- β-Si3N4(0001) with 6.0 OH and 6.0 NH per nm², tetrakis(dimethylamido)hafnium adsorbed, 1.50 nm² cell: transition-state theory on r2SCAN+rVV10 (remark: not checked against measurements; the slab has a lower form) Arrhenius activation energy of molecular desorption (250 °C) 0.95 eV, log10 of the prefactor of molecular desorption in s⁻¹ (250 °C) 20.6, log10 of the rate constant of molecular desorption in s⁻¹ (150 °C) 9.3, log10 of the rate constant of molecular desorption in s⁻¹ (250 °C) 11.5, log10 of the rate constant of molecular desorption in s⁻¹ (350 °C) 12.9
- a free-standing (110) film of 8 cation layers cut from monoclinic (P21/c) HfO2, with 3 HF taken up on each face per 38 Å² cell: LDA on r2SCAN+rVV10 geometries (remark: not checked against measurements; sensitive to the arrangement of H) magnitude of the difference between its faces' vacuum levels 0.00 eV
- reaction TaCp(CO)4(g) + 3 Al(CH3)3(g) + 28/11 H2(g) → Al3Ta(s) + CpH(g) + 27/22 C2H4(g) + 4 CO(g) + 72/11 CH4(g): optB88-vdW//rev-vdW-DF2 (remark: this method missed its lab check, putting depositions too far uphill) electronic reaction energy 0.09 eV, reaction free energy with each gas at 1 bar (200 °C) -2.90 eV, reaction free energy with each gas at 1 bar (300 °C) -3.57 eV, reaction free energy with each gas at 1 bar (400 °C) -4.20 eV
- amorphous SiO2 with 4.1 OH per nm², reaction CF3COOH → O2CCF3* + H* (opening one of the surface's Si-O bonds), 1.45 nm² cell, gas at 10 Pa: transition-state theory on ωB97M-V//r2SCAN+rVV10 (remark: r2SCAN+rVV10 missed its lab check on sticking probabilities; a lower path may exist; one patch of a glass that a learned potential made; the product can fall back, so it assumes a further step that takes 1 s; the slab has a lower form; with estimated vibrations) log10 of the net rate per site in s⁻¹, ignoring competing reactions (150 °C) -9.0, log10 of the net rate per site in s⁻¹, ignoring competing reactions (250 °C) -9.2, log10 of the net rate per site in s⁻¹, ignoring competing reactions (350 °C) -10.2, log10 of the net rate per site in s⁻¹, ignoring competing reactions (450 °C) -10.8
- the reaction CHCCHCHC* → CCHCHC* + CH* on Si-terminated NbSi2(10-12): RPBE//rev-vdW-DF2 (remark: not checked against measurements) reaction energy (each species adsorbed separately) -0.30 eV
- (001)-oriented silicon (2×1 surface, bare apart from the active site), band of the Ge-Cl stretch of Cl bonded to Ge (one mode per cell) at the reacting site before the step Cl* + H* → HCl(g) (at neighbouring atoms of two dimers in one row (Ge-Cl and Ge-H)), 2.4 nm² surface cell: GGA-PBEsol (remark: not checked against measurements; rough, from few k-points) infrared intensity (per cell, summed over both in-plane directions) 25 km/mol
- breaking of the Si–C bond in Si(OH)3-CH2CH2SiH3 (model cluster for SiC or SiCO) by aqueous HF, 3 additional explicit water molecules, 1 M etchant, associative mechanism: B3LYP-D4/C-PCM (remark: this method missed its lab check) Gibbs energy rise at 25 °C (between the two points that set ωB97M-V's barrier) 184.0 kJ/mol
- amorphous In-Zn-O with In:Zn = 1:2, Zn atom (bonded to 4 O; to 5 O without the defect; 3.31 Å from the defect) at an O vacancy holding one H (charge -1; as H on metal; the missing O was bonded to 2 In and 2 Zn; nearest metals Zn at 1.9 Å, Zn at 2.0 Å, In at 2.2 Å, In at 2.4 Å and Zn at 3.3 Å): HSE06 on r2SCAN geometries (remark: such values missed their lab check; a learned potential made the glass; it may ionize in a larger cell; metals trap two of the electrons, and in HSE06 such forms are almost never as stable as charge +1) quadrupole coupling C_Q of ⁶⁷Zn -17.8 MHz